compound, space group, system, functional, result
Hf3SeS5, -, freestanding sheet, DFT (PBEsol), lattice constant a 6.265 Å; mean distance to the nearest neighbour 2.546 Å; height between the outermost atoms 3.065 Å; mean distance from Hf to its 6 nearest neighbours 2.554 Å
GeTe, -, freestanding sheet, DFT (PBE), lattice constant a 4.234 Å; lattice constant b 4.364 Å; height between the outermost atoms 3.038 Å
C15 TiCo2, Fd-3m, "Zr substituting for Ti, 12.5% Zr", r2SCAN meta-GGA, lattice constant a 6.613 Å; mean distance from the doped site to its 16 nearest neighbours 2.816 Å; change in volume per atom 1.598 %
VSnSe4, P2/m, -, PBE+D3(BJ), lattice constant a 5.674 Å; lattice constant b 3.560 Å; lattice constant c 6.639 Å; density 6.013 g/cm³; mean distance to the nearest neighbour 2.539 Å; β of the conventional cell 91.67 °
monoclinic AlTlPAs, Pm, -, DFT (PBE), lattice constant a 6.831 Å; lattice constant b 4.158 Å; lattice constant c 7.247 Å; density 5.441 g/cm³; mean distance to the nearest neighbour 2.476 Å; β of the conventional cell 90.03 °
MoSTe, Cm, -, PBE+D3(BJ), lattice constant a 13.57 Å; lattice constant b 3.325 Å; lattice constant c 5.725 Å; density 6.710 g/cm³; mean distance to the nearest neighbour 2.500 Å; β of the conventional cell 101.5 °
orthorhombic ordered Hf0.5Ti0.5Si2, F222, -, DFT (PBEsol), lattice constant a 4.894 Å; lattice constant b 8.379 Å; lattice constant c 8.689 Å
Hf2Zr2WC5, R-3m, "N substituting for C (next to 6 Zr), 6.67% N", DFT (PBEsol), lattice constant a 3.228 Å; lattice constant c 39.52 Å; change in volume per atom -0.457 %